Zr2Rh (Pnma) was studied in DFT-r2SCAN, where its states at the Fermi level equals 0.77 per eV per atom.

Ca2MnPt4Si3 (P-4m2) was studied in DFT-r2SCAN, where its states at the Fermi level equals 0.40 per eV per atom.

Ca4Pd (I41/amd) was studied in DFT-r2SCAN, where its states at the Fermi level equals 0.62 per eV per atom.

Within DFT-r2SCAN, ScCu8Ga3 (P3m1) is found to have a states at the Fermi level of 0.23 per eV per atom.

Within DFT-r2SCAN, Ba4Pd2Cu (Cm) is found to have a states at the Fermi level of 0.52 per eV per atom.

CaCuGe3 (I4mm) was studied in DFT-r2SCAN, where its states at the Fermi level equals 0.22 per eV per atom.

Within DFT-r2SCAN, Ce2CoNi2 (C2/m) is found to have a states at the Fermi level of 0.82 per eV per atom.

Within DFT-r2SCAN, TiVCo2 (P4/mmm) is found to have a states at the Fermi level of 0.54 per eV per atom.

Within r²SCAN+rVV10, BaNiPuSe3 (Cmcm) is found to have a states at the Fermi level of 0.54 per eV per atom.

Hf3C2 (Fddd) was studied in DFT-r2SCAN, where its states at the Fermi level equals 0.27 per eV per atom.

Within r²SCAN+rVV10, La3SbP (Pnma) is found to have a states at the Fermi level of 0.51 per eV per atom.

Within DFT-r2SCAN, Ba2SbO4 (I4/mmm) is found to have a states at the Fermi level of 0.093 per eV per atom.

CaAgIn6 (Cmmm) was studied in DFT-r2SCAN, where its states at the Fermi level equals 0.37 per eV per atom.

Within DFT-r2SCAN, Ta6WRh (I4/mmm) is found to have a states at the Fermi level of 0.58 per eV per atom.

Ti4NbZn3 (Pmmm) was studied in DFT-r2SCAN, where its states at the Fermi level equals 0.70 per eV per atom.

ScAgAl (P-6m2) was studied in DFT-r2SCAN, where its states at the Fermi level equals 0.63 per eV per atom.